Calculated properties

- Ni1 Rh6 Ru1 (P4/mmm, tetragonal): r2SCAN meta-GGA per-atom electron population of the occupied Ni(3d) states 8.7, normalized first moment of the occupied Ni 3d projected density of states about EF -2.08 eV, per-atom electron population of the occupied Ru(4d) states 7.1, normalized first moment of the occupied Ru 4d projected density of states about EF -3.20 eV, per-atom electron population of the occupied Rh(4d) states 8.2, normalized first moment of the occupied Rh 4d projected density of states about EF -3.14 eV
- Ir1 Ni5 Sc6 (Cmmm, orthorhombic): r2SCAN meta-GGA mean Bader effective charge QB of Sc 1.51 e, mean Bader effective charge QB of Ni -1.38 e, mean Bader effective charge QB of Ir -2.18 e